amorphous HfO2 surface with an OH density of 6.7 nm⁻², reaction O-H* + Hf(MeCp)2Me2 → O-Hf(MeCp)2Me* + CH4 (Hf(MeCp)2Me2 = dimethylbis(methylcyclopentadienyl)hafnium) at a full inhibitor layer of butanethiol (bound by BuSH + OH* → C4H9S* + H2O; 3.3 per nm²), less one molecule per cell,, surface cell area 1.19 nm², p = 10 Pa | transition-state theory on optB88-vdW//r2SCAN+rVV10 (remark: not checked against measurements; one patch of a glass that a learned potential made; with estimated vibrations) | activation energy of the reaction from the adsorbed state, from the local Arrhenius slope at 250 °C: 0.41 eV | lg(k/s⁻¹) for the reaction starting from the adsorbed state, 250 °C: 7.7 | log k_b (base 10, backward reaction, s⁻¹) at 250 °C: -10.9 | log10 of the rate coefficient for desorption of the gaseous product in s⁻¹ at 250 °C: 13.0 | log10 of the probability of reaction per gas-surface collision at 250 °C: -0.6
gas-phase reaction AsBr3 + NH3 → AsBr2(NH2) + HBr | r2SCAN-D4//PBE0-D3(BJ) (remark: not checked against measurements; the saddle lies below the separated products; the barrier from the reactants' complex may be much higher) | enthalpy of activation, ΔH‡, at T = 298 K for a single step, with separated reactants as the zero of enthalpy: 28.9 kJ/mol
monoclinic (P21/c) ZrO2 with Al on 6.25% of the cation sites and compensating vacancies on 1.56% of the O sites, clamped to the polar phase's (001) plane at 0% biaxial strain, in its own lowest orientation, one quasi-random Zr30Al2O63 cell | r2SCAN meta-GGA (remark: not checked against measurements) | theoretical E_gap (counting any defect levels): 4.12 eV
hexagonal Rh3Y in P63/mmc, r2SCAN-optimized geometry | LAK + Boltzmann transport with a constant relaxation time (remark: the same calculation in r2SCAN missed its lab check on Hall coefficients for a constant mean free path) | ordinary R_H at 295 K (H ∥ a, low-field limit, negative if electron-like): -1.24 ×10⁻¹⁰ m³/C | low-field ordinary R_H (295 K, H ∥ c): 2.14 ×10⁻¹⁰ m³/C | ordinary Hall coefficient R_0 in the weak-field limit at 295 K, averaged over directions (negative for electron-like carriers): -0.117 ×10⁻¹⁰ m³/C
atomic H adsorbed on TiN(111), with a full layer of O in the places of the next N, and H on one O in three, 1.08/nm² coverage | RPA@PBEsol//r2SCAN+rVV10 (remark: not checked against measurements; an idealized termination; at best metastable, as a reacted form is lower in r2SCAN+rVV10) | E_ads (negative for stable adsorption): -1.98 eV
CHCHCCH(ads) → CHCCHC(ads) + H(ads) on the Ru(10-11) surface | harmonic transition-state theory on r2SCAN+rVV10//rev-vdW-DF2 (remark: the same calculation in rev-vdW-DF2 missed its lab check on barriers) | log₁₀ of the forward rate constant k_f (s⁻¹) at 200 °C: 8.9 | log₁₀ of the forward rate constant k_f (s⁻¹) at 300 °C: 9.6 | log₁₀ of the forward rate constant k_f (s⁻¹) at 400 °C: 10.2 | log10 of the reverse rate constant in s⁻¹ at 300 °C, per site at unit coverages: 5.3
otherwise clean Si(001)-2×1, reaction SiH3* → SiH2* + H* (decomposition of an adsorbed fragment; the group's H moves to a surface Si atom that is three or more bonds from its site, and its Si atom bonds to a surface Si atom that is two bonds from its site) at the two atoms of one dimer (Si-SiH3 and Si-H), 2.36 nm² cell | r2SCAN+rVV10 (remark: a bare dimer is flat rather than buckled in some state) | r(H-Si), bond formed, in the product geometry: 1.49 Å | Si-Si bond length of the newly formed bond in the product: 2.41 Å
CH3CC/Co(0001) adsorption system | rev-vdW-DF2 | nearest-neighbour C_ads–Co_surf distance: 1.83 Å | largest C-C bond length inside the adsorbate: 1.50 Å | length of the C–H bond in the adsorbed state: 1.10 Å
amorphous SiO2 with 4.1 OH per nm², band of the antisymmetric deformation of CH3 bonded to Si (4 modes per cell) at the reacting site before the step O-H* + O-SiMe2(NMe2)* → (O)2SiMe2* + HNMe2 (earlier: SiMe2(NMe2)2 binds at O-H and loses NMe2 as HNMe2), 1.5 nm² cell | rev-vdW-DF2 (remark: such values missed their lab check in r2SCAN+rVV10; one small patch, and a learned potential made the glass) | mean harmonic wavenumber weighted by IR intensity: 1404 1/cm
In,Ta-codoped polar orthorhombic Hf0.5Zr0.5O2 (Pca2₁) with 6.25% In and 6.25% Ta on the cation sites, unstressed, disorder represented by a single Hf14Zr14In2Ta2O64 quasirandom cell | r2SCAN meta-GGA (remark: not checked against measurements) | Hill-averaged bulk modulus: 203 GPa | G_VRH: 108 GPa
Hg(C2H8N2)(H2O)3²⁺ (aq), distorted square pyramidal, singlet, ligand bound by 2 amine N; ligand, in any protonation state: ethylenediamine | B3LYP-D4/C-PCM with no outer waters | bond distance between the mercury centre and the ligand's amine N atom: 2.304 Å | distance from Hg to the nearest coordinated water oxygen: 2.264 Å | Hg–H2O bond length (max): 2.584 Å
bilayer of WSSe (S-W-Se from the bottom) on MoSSe (Se-Mo-S from the bottom) with its upper layer shifted 5/12 of the cell's long diagonal from AbA AcA stacking, sites lettered from the bottom, anions in capitals, strained to a common lattice, AbA BaB is at 1/3 | r2SCAN+rVV10 (remark: not checked against measurements) | ΔE_tot w.r.t. AbA BaB stacking: 8.94 meV per unit cell | perpendicular distance between facing atomic planes of neighbouring layers: 3.158 Å | potential step (top vacuum minus bottom vacuum): 8.2 mV